Calculated properties

When a neutral Al vacancy defect (site 2 of 5) in TaMnAl10 (space group P312) (periodic cell with 36 atoms) is calculated with GGA-PBEsol, the average DOS within approximately ±0.4 eV of the Fermi level is 0.406 states/eV per atom, the net spin magnetic moment per cell is 0.001 μB and the highest spin magnetic moment among all atomic sites is 0.000 μB. We ran PBE+D3 on a Hg2ZnTe3(010) slab (space group Imm2) (film thickness 13.8 Å) and found that its surface formation energy is 0.2 J/m2. We ran vdW-DF-cx on a two-dimensional structure of ZrAsBr (space group P3m1) (2-layer stack) and found that its calculated minimum vertical band gap is 1.099 eV. We ran GGA-PBEsol on Hf2TaC3 (space group Immm) (remark: doubtful: it includes the strain energy of another functional's geometry) and found that its E_mix (ref. TaC and HfC, both Fm-3m) is -33.87 meV atom⁻¹. When a Si2CGe(11-20) slab (space group P3m1) (film thickness 6.8 Å) is calculated with GGA-PBE (remark: doubtful: it includes the strain energy of another functional's geometry), the surface formation energy is 0.3 J/m2. When a sheet of In2Ga2SSe3 (space group Cm) (1 layer) is calculated with PBE+D3(BJ), the mean nearest-neighbour distance is 2.482 angstrom, the thickness between the outermost atoms is 5.205 angstrom, the cell parameter a is 3.831 angstrom and the cell length b is 6.673 angstrom. We ran rVV10 on a sheet of brucite H2MgO2 (space group P-3m1) (1 layer) and found that its ionization potential (IP) is 4.7 eV. When a TaNbN(11-20) slab (space group P3m1) (film thickness 4.7 Å) is calculated with GGA-PBEsol, the mean nearest-neighbour distance is 2.057 angstrom, the geometric slab thickness excluding atomic radii is 2.989 angstrom and the shortest nearest-neighbor distance is 2.006 angstrom. When a neutral Al-on-Ti antisite in TiTaAl6 (space group Cmmm) (32-atom cell, from the pure elements) is calculated with r²SCAN (remark: doubtful: it includes the strain energy of another functional's geometry), the E_f is 2.8 eV. We ran PBE0 on PbCdHgSeTe2 (space group Cm) and found that its calculated band gap is 2.0 eV. We ran r²SCAN+rVV10 on 1T-TiSe2 (space group P-3m1) and found that its average DOS within approximately ±0.4 eV of the Fermi level is 0.236 states/eV per atom. We ran PBE+D3(BJ) on a two-dimensional structure of In3Ga5Se8 (space group Cm) (1 layer thick) and found that its mean nearest-neighbour distance is 2.515 angstrom, its thickness between the outermost atoms is 5.343 angstrom, its cell parameter a is 3.868 angstrom and its cell length b is 13.42 angstrom.